SrGa4Te7 (strontium gallium telluride) [#31]; r2SCAN+rVV10 shifted to the HSE06 gap; refractive index at long wavelengths: 2.87; electronic permittivity: 8.26; refractive index at 589 nm: 3.39; birefringence at long wavelengths: 0.138; birefringence at 589 nm: 0.205; onset of direct absorption at 1 per μm: 2.00 eV
Ba-Mg-Ag compound BaMg3Ag2 [#12]; r2SCAN meta-GGA; resistivity times mean free path along worst axis: 37.9 ×10⁻¹⁶ Ω m²
RbK3Au2Sb2 (rubidium potassium gold antimonide) [#6]; HSE06 hybrid DFT; calculated band gap: 1.47 eV
Y-Au-Ga compound Y2Au5Ga3 [#36]; r2SCAN meta-GGA; resistivity times mean free path along worst axis: 41.5 ×10⁻¹⁶ Ω m²